Computed values

clean Si(111)-2×2 with adatoms, band of the symmetric Si-H stretch of SiH2 bonded to Cl and Si (one mode per cell) at the reacting site after the step SiH2Cl2(g) → SiH2Cl* + Cl* (at an adatom and the nearest rest atom (bare Si and bare Si)), 1.5 nm² cell; r2SCAN+rVV10 (remark: the product may have lower forms); avg. bond length (stretching bonds) 1.483 Å; bond-parallel Cartesian force constant k∥ between the two bonded atoms 16.8 eV/Å²
hydroxylated α-cristobalite SiO2(101) (single silanols, 4.9 OH/nm²), band of the Si-H stretch of SiH3 bonded to O (3 modes per cell) at the reacting site after the step O-H* + SiH3(NiPr2) → O-SiH3* + HNiPr2, 1.6 nm² per periodic cell; DFT (PBEsol) (remark: the product may have lower forms); avg. bond length (stretching bonds) 1.497 Å